| crystal | theory | remark | separation energy per unit area with respect to the crystal's relaxed free surfaces [J/m^2] |
|---|---|---|---|
| (21-31) twin boundary in hcp Ti | r2SCAN | not checked against measurements; r2SCAN puts another bulk phase lower; may depend on the cell's size; the boundary is a wide layer | 3.42 |